First-principles data

CoSi<sub>2</sub> (Fm-3m), free-standing (111) slab, 1.23 nm thick,, 12 atomic layers thick, terminated on each side by Si 0.77 Å above the next Co plane before relaxation, ordered top-side Cl adsorption at 8.2×10¹⁴ atoms/cm² by r2SCAN meta-GGA (remark: this method missed its lab check on elements' work functions) → work function (mean of the top and bottom faces) 5.46 eV
Ir (Fm-3m), free-standing (100) slab, 0.77 nm thick,, 4-atomic-layer slab, ordered O adsorption on the top side at a coverage of 6.7 × 10¹⁴ atoms/cm² by RPBE on rescaled r2SCAN geometries (remark: this method missed its lab check on elements' work functions) → work function (mean of the top and bottom faces) 5.73 eV
H/Rh(211) adlayer system with atomic H, 1.07 nm² surface supercell by rev-vdW-DF2 → work function (0.9 per nm²) 5.25 eV, mean Bader charge per adsorbate (0.9 per nm²) -0.18 e, work function (5.6 per nm²) 5.74 eV, mean Bader charge per adsorbate (5.6 per nm²) -0.15 e, work function (9.4 per nm²) 5.71 eV, mean Bader charge per adsorbate (9.4 per nm²) -0.14 e
W (Im-3m), free-standing (110) slab, 0.45 nm thick,, 2 ML thick by PBEsol on rescaled r2SCAN geometries (remark: this method missed its lab check on elements' work functions) → work function 4.65 eV
SiCl on Mo(321), 1.11 nm² surface supercell by rev-vdW-DF2 (remark: at best metastable in rev-vdW-DF2) → work function (5.4 per nm²) 5.16 eV, mean Bader charge per adsorbate (5.4 per nm²) -0.42 e, work function (10.8 per nm²) 5.33 eV, mean Bader charge per adsorbate (10.8 per nm²) -0.16 e
IrAl (Pm-3m), isolated [110] nanowire with a diameter of 1.21 nm, made, 36 atoms per unit cell, composition Al<sub>18</sub>Ir<sub>18</sub> by PBEsol on rescaled r2SCAN geometries (remark: this method missed its lab check on elements' work functions) → work function 4.64 eV
C/Ru(0001) adlayer system with atomic C, 1.02 nm² surface supercell by rev-vdW-DF2 → work function (13.8 per nm²) 5.90 eV, mean Bader charge per adsorbate (13.8 per nm²) -0.40 e, work function (15.7 per nm²) 5.85 eV, mean Bader charge per adsorbate (15.7 per nm²) -0.36 e
adlayer of cod on Si-terminated PtSi(011) (axes b < a < c), 1.58 nm² cell, cod: 1,5-cyclooctadiene by rev-vdW-DF2 (remark: a forced packing, past saturation) → work function (3.8 per nm²) 4.00 eV, mean Bader charge per adsorbate (3.8 per nm²) -0.83 e